Simulation summary

Within detailed balance with unit sticking on optB88-vdW//rev-vdW-DF2, (CH3)3CNH2 adsorbed on Si-terminated tetragonal WSi2(112) (remark: the same calculation in rev-vdW-DF2 missed its lab check on binding energies) is found to have a desorption rate constant at 200 °C, log10(k/s⁻¹) of 2.9, a desorption rate constant at 300 °C, log10(k/s⁻¹) of 5.4 and a desorption rate constant at 400 °C, log10(k/s⁻¹) of 7.1.
Within HSE06, an O atom (bonded to 1 Si at 1.62 Å and 2 Y at 2.24 to 2.64 Å; 1.0 Å into the amorphous Y2O3 from the interface) in a stack of amorphous Y2O3 on an amorphous SiO2 substrate (remark: one small model of the interface) is found to have a ground-state IAO charge of O of -0.90 e.
hydrolysis of the Si–N bond in the silicon nitride cluster model Si(OH)3-NHSiH3 by water in aqueous solution (associative reaction in pure water with 3 more waters included explicitly) was studied in PBE0-D3(BJ)/SMD//B3LYP-D4 (remark: this method missed its lab check; in ωB97M-V/SMD it lies below a neighboring minimum, so is no barrier from that side), where its Gibbs energy at 25 °C of the second transition state, where the silicon–nitrogen bond breaks, referenced to infinitely separated reactants equals 26.2 kJ/mol.
Within a collision-limit estimate on ωB97M(2)//PBE0-D3(BJ) with Lindemann falloff, the gas-phase reaction Al(N(CH3)2)(C2H5)2 → Al(C2H5)2 + N(CH3)2 (remark: not checked against measurements) is found to have a log10(k_max / s⁻¹) at 300 °C in 100 Pa N2, with k_max an upper bound on the rate constant of -16.8.
A C atom (in CH3; bonded to 3 H, and to 3 Mo of the surface) of reacted AlMe2(OiPr) (split into C4H10AlO (on Mo and O) and CH3 (on Mo)) on Mo(110)-(2×1) with 0.5 ML of O in threefold hollow sites (areal coverage of 0.89 per square nanometer) was studied in r2SCAN ΔSCF on r2SCAN+rVV10 geometries (remark: its lab check passed, but had no case like this; other products may be lower), where its EB(C 1s) (EF = 0, calibrated to one experimental line) equals 283.82 eV.
Within r2SCAN + spin-orbit coupling + Boltzmann transport with a constant relaxation time, Li13Sn5 (P-3m1) (structure optimized with r2SCAN) (remark: the same calculation in r2SCAN missed its lab check on Hall coefficients for a constant mean free path; so anisotropic that a polycrystal's value can lie far from the mean) is found to have a low-field ordinary Hall constant at 295 K for a field applied along the a direction (positive if hole-like) of 3.85 ×10⁻¹⁰ m³/C, an ordinary Hall coefficient R0 in the low-field limit (T = 295 K, H ∥ c, negative for electrons) of 2.70 ×10⁻¹⁰ m³/C and an ordinary Hall effect (OHE) coefficient averaged over orientations at 295 K (weak field, negative for electrons) of 3.47 ×10⁻¹⁰ m³/C.
Within optB88-vdW//rev-vdW-DF2, the transfer of SiI from adsorbed cyclo[C(CH2CH3)(SiI)CHCHCHCH] to the Si-terminated (111) face of CoSi2 to leave an adsorbed EtCp ligand (remark: not checked against measurements) is found to have an energy of reaction with all species adsorbed separately of 0.02 eV.
Within rev-vdW-DF2, the elementary step AlCl2I* + * → AlClI* + Cl* on Al3Ta(110) with Al termination (remark: this method missed its lab check) is found to have a reaction barrier measured from the adsorbed reactant of 0.48 eV and a saddle-point energy with respect to the gaseous reactant of -1.97 eV.
the isolated neutral Rb–Rb diatomic system (lowest electronic state identified) was studied in scalar-relativistic r2SCAN, where its HOMO energy at 2.2 Å equals -2.73 eV, its HOMO energy at 2.4 Å equals -2.72 eV, its HOMO energy at 2.6 Å equals -2.71 eV, its HOMO energy at 2.8 Å equals -2.69 eV, its HOMO energy at 3 Å equals -2.67 eV and its HOMO energy at 3.25 Å equals -2.62 eV.
Within HSE06 on r2SCAN+rVV10 geometries, Gd in place of Hf paired with a vacancy of O at the 180° domain wall on (010) in polar orthorhombic (Pca21) HfO2 (with the tetragonal pattern reversed and the polar layers in register, which is locally Pbca, charge +1, defect at (0, 0, 0) and (0.25, -0.25, -0.25) of the non-polar parent's cell, 3-fold O site, one defect per 53 Å² of wall, wall moving with oxygen crossing the cation plane) (remark: not checked against measurements; the defect partly reverses its neighbours; the defect changes its form as the wall passes; a layer can be half reversed, so the wall's places are only nominal; the defect's form is only metastable; a lower path may be missing; uncorrected for its images' field, which can attract the wall) is found to have a migration barrier for the domain-wall step through the defect, easier direction of 1.203 eV, an energy barrier for the domain wall to step through the defect in the harder direction of 1.335 eV, a largest overall uphill energy for the domain wall to get past the defect, easier of the two directions of 1.371 eV and an Ea for domain-wall motion past the defect (overall, hard direction) of 1.618 eV.
Within r²SCAN, interstitial K in amorphous Ta4N5 (relaxed from the largest voids, site-averaged) (remark: a learned potential made the glass) is found to have a K Bader charge at the local minimum of 0.72 e, a volume of the Bader basin of K at its resting site of 15.2 Å³, a m_K at the local minimum of 0.0 μB and an equilibrium distance between K and the closest atom of 2.50 Å.
the Al vacancy on Al-terminated CsCl-type OsAl(100) (ideal cut, lowest-energy termination) was studied in PBEsol + transition-state theory with r2SCAN vibrations (remark: the same calculation in r2SCAN missed its lab check on pure metals' adatoms), where its log10 of the defect diffusivity in cm²/s at 300 °C equals -14.1, its log10(δD_s / cm³ s⁻¹) at 100 °C, stoichiometric crystal equals -42.8, its log10(δD_s / cm³ s⁻¹) at 300 °C, stoichiometric crystal equals -30.8 and its log10(δD_s / cm³ s⁻¹) at 400 °C, stoichiometric crystal equals -27.5.